parallel bilayer of Bi2Te3 in AbCaB AbCaB stacking, sites lettered from the bottom, anions in capitals | r2SCAN+rVV10 (remark: not checked against measurements) | energy relative to AbCaB CaBcA stacking: 24.40 meV per unit cell
parallel bilayer of Bi2SeTe2 with its upper layer shifted 1/6 of the cell's long diagonal from AbCaB BcAbC stacking, sites lettered from the bottom, anions in capitals, AbCaB CaBcA is at 1/3 | r2SCAN+rVV10 (remark: not checked against measurements) | energy relative to AbCaB CaBcA stacking: 79.43 meV per unit cell | spacing of the atomic planes bounding the van der Waals gap: 3.677 Å